DFT results

| Crystal | Space group | Case | Functional | Result |
|---|---|---|---|---|
| Sr3NiAl3Ge2 | P-62m | Sn substituting for Al, 16.7% Sn | v2-sregTM | N(E) within ~0.4 eV of EF 0.385 states/eV per atom |
| (10-10)-oriented As1 Pd1 Rh1 surface | P-62m | film 22.3 angstroms in thickness | PBEsol | E_vac − EF 4.77 eV |